DFT results

| formula | case | method | remark | result |
|---|---|---|---|---|
| NaCl-type AlN with 16.7% Li and 16.7% V substitution on the cation sublattice | relaxed lattice parameters and positions (zero stress), one Al32Li8V8N48 SQS, no configurational averaging | HSE06 on r²SCAN+rVV10 geometries | not checked against measurements | valence band edge relative to the wurtzite VBM, with levels aligned at the anions -0.49 eV; E_CBM − E_CBM(wurtzite), aligned at the anions 0.11 eV |
| the reaction MoO2Cl2* → MoOCl2* + O* on Mo(110) precovered with 6.2 O per nm² | 1.12 nm² cell | RPBE//rev-vdW-DF2 | the layer rearranges into a higher form than its reference, and a lower one may exist; an adsorbed state may be short-lived | E_a of the reverse step, with the products adsorbed apart as the reference 0.53 eV |